Computed values

According to r²SCAN on HSE06 geometries, chromium incorporated on the tin sublattice (Cr(Sn)) in tetragonal rutile SnO2 (charge 0, spin 1, about D2h symmetry, nucleus: O with 1 Cr at 1.96 Å and 2 Sn at 2.08 Å, 1.96 Å from the atom with the most spin, mean of 4 alike) has a ¹⁷O quadrupolar coupling constant C_Q of 5.57 MHz and a local spin population from Voronoi analysis of 0.003 electrons.
According to HISS, W on C's site in C (Fd-3m) (net spin 0 μB at charge +2 and 1 μB at charge +1) (remark: such barriers missed their lab check, and real ones can be far lower) has an E_b,p (classical, CC diagram, q = +1 before capture) of 0.28 eV and a hole capture barrier from Marcus theory (initial charge state +1) of 0.03 eV.
According to DFT-PBEsol, the [1-10]-oriented step edge on the (110) face of cubic Ir (Fm-3m, No. 225) (non-reconstructed (5 5 -1) vicinal slab, 1 ML step height, 9.6 Å terrace width) (remark: rough, as it depends on the slab's thickness; such dipoles came out smaller than the few measured ones) has a step-induced dipole moment μ per edge repeat (μ > 0 lowers the work function) of -0.055 D.
At the DFT-r2SCAN level, an O atom (bonded to 2 In and 1 Ga; 3.76 Å from the defect) at an O vacancy holding two H (charge 0; as two H on metals; the missing O was bonded to 3 In and 1 Zn; nearest metals In at 2.2 Å, Zn at 2.2 Å, In at 2.3 Å, In at 2.5 Å and Ga at 3.2 Å) in In-Ga-Zn oxide (amorphous, 4:1:1 metal atomic ratio) (remark: such values missed their lab check; a learned potential made the glass) shows an oxygen-17 quadrupolar coupling C_Q of 5.29 MHz and an electric-field-gradient (EFG) asymmetry η of 0.56.
At the PBEsol on r²SCAN geometries level, amorphous Ru70Ta30 with one added Be atom (relaxed from the largest voids, site-averaged) (remark: not checked against measurements; a learned potential made the glass; some hops end in hardly any well) shows a saddle-point solution energy of the lowest-barrier hop vs. bulk Be of 0.78 eV.
According to DD-PBE0 on HSE06 geometries, a strontium–hydrogen defect pair (Sr(Hf)–H(i)) in ZrHfO4 (Pc, No. 7) (polar orthorhombic phase, Hf and Zr in alternate (001) planes, charge 0, spin 1/2, about C1 symmetry, nucleus: Hf with 7 O at 2.03 to 2.25 Å, 2.09 Å from the atom with the most spin) (remark: this charge is never the stable one; the isotropic part lacks core polarization) has an isotropic component of the ¹⁷⁷Hf hyperfine tensor of -24.3 MHz and a ¹⁷⁷Hf dipolar HFC A_dip (A∥ = A_iso + 2A_dip) of -0.83 MHz.
According to DFT-r2SCAN, an In atom (bonded to 5 O; 3.59 Å from the defect) at an O vacancy (charge +2; the missing O was bonded to 2 Ga; nearest metals Ga at 2.2 Å, Ga at 2.7 Å, Ga at 2.9 Å, In at 3.4 Å and In at 3.5 Å) in amorphous InGaO_x (In/Ga = 1/2) (remark: not checked against measurements; a learned potential made the glass; without the cell's charged background, about 0.2 eV higher per unit of positive charge; with the core hole its sign may differ) has an initial-state In 1s core-level binding energy shift relative to the In average in the defect-free film of 0.57 eV and a defect-induced initial-state shift in the In 1s binding energy of the same atom of -0.06 eV.
According to RPBE on r²SCAN geometries, Ta_W substitutional defect in amorphous W39Si23N38 (averaged over the different sites) (remark: not checked against measurements; a learned potential made the glass) has an E_sub (vs. bulk Ta and bulk W) of -1.12 eV.
At the r²SCAN ΔSCF on HSE06 geometries level, an added F atom (bonded to 2 Al at 1.90 to 2.10 Å and 1 Ga at 1.98 Å; 0.8 Å into the amorphous Al2O3 from the interface at the Ga face (0001) of Al0.25Ga0.75N) at an O vacancy with added F (charge +1; 0.8 Å into the amorphous Al2O3 from the interface at the Ga face (0001) of Al0.25Ga0.75N) in a stack of (0001) Al0.25Ga0.75N capped with Al2O3 (remark: atoms' shifts narrowly missed their lab check; one small model of the interface; the glass has partly ordered) shows a F 1s BE referenced to the Al0.25Ga0.75N VBM (calibrated to a single experimental peak) of 685.42 eV.
At the r²SCAN with HSE06 band edges level, sodium incorporated on the titanium sublattice (Na(Ti)) in rhombohedral TiBaO3 (each chemical potential set to the energy per atom of the pure element) (remark: not checked against measurements) shows a defect formation energy E^f for a mid-gap Fermi level of 6.94 eV and a lowest-formation-energy charge state at midgap of -3 e.
According to ωB97M-V/C-PCM//B3LYP-D4, the Ge–N bond-breaking reaction of GeF3-NHGe(OH)3 (a cluster representing an oxidized germanium nitride surface) with F⁻ in water (plus 3 explicit H2O, etchant conc. 1 M, proceeding associatively) (remark: this method missed its lab check) has a Gibbs energy of activation at 25 °C taken as the largest increase from the reactants or any preceding minimum of 46.8 kJ mol⁻¹ and a decadic logarithm of the Eyring–Polanyi rate per bond in s⁻¹ at 25 °C with etchant at 1 mol dm⁻³ of 4.6.
According to ωB97M-V/SMD//B3LYP-D4, the aqueous oxidation of the Si-H bond of SiH(SiH3)F-H (a cluster model of silicon) by peracetic acid (3 further explicit waters, etchant at 1 mol/L, multistep oxidation) (remark: this method missed its lab check) has a Gibbs energy of activation at 25 °C taken as the largest increase from the reactants or any preceding minimum of 85.8 kJ mol⁻¹, a decadic logarithm of the Eyring–Polanyi rate per bond in s⁻¹ at 25 °C with etchant at 1 mol dm⁻³ of -2.2 and a log10 k_Eyring (second order, per bond, k in L mol⁻¹ s⁻¹, dilute limit, 25 °C) of -2.2.
According to r²SCAN+rVV10, the band of the rock of CH3 bonded to N (mixed with the antisymmetric N-C stretch of CH3 bonded to N; torsion of OH bonded to Si; the 2nd highest in wavenumber of 3 such; 8 modes per cell) at the reacting site after the step Zr-O-H* + Hf(NMe2)4 → Zr-O-Hf(NMe2)3* + HNMe2 (earlier: ZrCl4 binds at O-H and loses Cl as HCl, then H2O replaces the grafted group's Cl with OH, releasing HCl (three times)) on α-cristobalite SiO2(101) with 4.9 single silanols per nm² (1.6 nm² cell) (remark: such values missed their lab check in r2SCAN+rVV10; the product may have lower forms) has a harmonic vibrational frequency (intensity-weighted average) of 1130 cm⁻¹ and a harmonic frequency ω of the deuterated analog (D for H) of 864 cm⁻¹.
According to RPBE on rescaled rev-vdW-DF2 geometries, Pd replacing one Ni atom in the topmost atomic layer of the Ni-terminated (100) surface of δ-Ni2Si (indexed with b < a < c) (remark: the same calculation in rev-vdW-DF2 missed its lab check on pure metals) has an impurity segregation energy, E(this site) − E(same site type 4.4 Å deep) of -0.51 eV.
According to HSE06 (partly with r²SCAN force constants) + T-matrix and Boltzmann transport, iron at an interstitial site (Fe(i)) in rock-salt MgO (+3 charge state with 5 unpaired e⁻, excluding scattering by free carriers) (remark: the same calculation in r2SCAN missed its lab check on dopants that give free carriers; the defect's scattering is probably a little low; leaves out scattering by the defect's spin or reorientation) has a concentration of defects at which the phonon thermal conductivity at 300 K falls by 10% of 8e+18 cm^-3 and a concentration of defects at which the phonon thermal conductivity at 300 K falls by 50% of 1.2e+20 cm^-3.
According to RPBE, B interstitial diffusion within the plane of the Σ3 (111)[1-10] symmetric tilt GB in CsCl-type RuAl (remark: not checked against measurements; some host atoms leave their sites in the lowest form) has a defect formation energy at the boundary minus that of the same defect in bulk RuAl of -0.09 eV.
According to rev-vdW-DF2//r²SCAN+rVV10, the removal of one surface atom as Au(g) on initially unpassivated gold (100) surface with iodine adsorbed to an areal density of 0.7 atoms/nm² (in-plane supercell area: 1.34 nm2) (remark: not checked against measurements; an upper bound) has a minimum removal energy over the sites sampled, any ligands coming from the surface of 3.62 eV.
According to rev-vdW-DF2, SiCl_ad on the Si termination of tetragonal WSi2(112) already bearing O adatoms at an areal density of 14.5 nm⁻² (periodic surface cell of 1.24 square nanometres) (remark: the surface itself rearranges; the layer rearranges into a higher form than its reference, and a lower one may exist; the layer has a lower arrangement that the search missed; may include a further rebuilding of the surface) has a net Bader charge of the adsorbate of -0.04 e, an adsorbate-induced work function change of 0.05 eV and a highest-frequency harmonic mode of the adsorbate of 558 cm⁻¹.
At the rev-vdW-DF2 level, the band of the Hf-N stretch of N bonded to two C and Hf (mixed with the rock of CH3 bonded to N; symmetric N-C stretch of CH3 bonded to N; 2 modes per cell) at the reacting site after the step Si-H* + HfCp(NMe2)3 → Si-Hf(C5H5)(NMe2)2* + HNMe2 on H-saturated Si(100)-2×1 (two H per dimer, one on each Si) (slab model with a cell area of 1.2 nm²) (remark: the product may have lower forms) shows a mean internuclear distance r of the bonds taking part in the stretch of 2.027 Å.
At the PBEsol on r²SCAN geometries level, Os on Mo's site in MoC (P-6m2) (remark: not checked against measurements) shows an Os impurity formation energy, referenced to bulk Os and bulk Mo of 0.79 eV.
According to HSE06 on r²SCAN geometries, ZnSe (F-43m) with a substitutional gallium concentration of 1.4×10²¹ cm⁻³ (6.25% of the zinc sublattice) (periodically repeated neutral dopants, lattice constants fixed at the undoped r2SCAN values, no SOC) (remark: not checked against measurements) has a computed bandgap of the undoped material of 2.377 eV.
According to DFT-HSE06, a carbon–gallium defect pair (C(N)–Ga(Al)) in wurtzite AlN (charge 0, spin 1/2, about C1 symmetry, nucleus: N with 4 Al at 1.89 to 1.91 Å, 3.02 Å from the atom with the most spin) has a smallest-magnitude principal value of the ¹⁴N hyperfine tensor of 2.03 MHz, a principal component of A(¹⁴N) with the second-largest magnitude of 2.07 MHz, a largest-magnitude principal component of the nitrogen-14 hyperfine interaction of 8.72 MHz and a core spin-polarisation contribution to the ¹⁴N Fermi contact term of -2.07 MHz.
At the ωB97X-D3(BJ) level, gaseous Rh(SiH2Cl)(hfac)Cl(CO)2 (hfac: hexafluoroacetylacetonate) (remark: a species has a lower, rearranged form) shows a molecular dipole moment of 3.06 D.
At the PBEsol ΔSCF on r²SCAN+rVV10 geometries level, a surface O atom (bonded to 2 H and Zn; donating 2 H bonds to O; 0.6 Å above the adsorbate-free surface's top heavy atom) beside reacted HCOOH (split into OH (on Zn) and CHO (on O and Zn)) on hydroxylated (0001) surface of wurtzite ZnO with 5.6 bridging OH groups per nm² (0.92 nm⁻² coverage) (remark: the slab has an unscreened polarization field; the slab's own field lowers the top's lines by roughly 0.2 eV against the substrate's; other products may be lower) shows a binding energy E_b of the oxygen 1s level with respect to the vacuum level of the surface without adsorbates (calibrated to one measured line) of 536.20 eV and an O 1s binding energy shift relative to the substrate peak of 2.67 eV.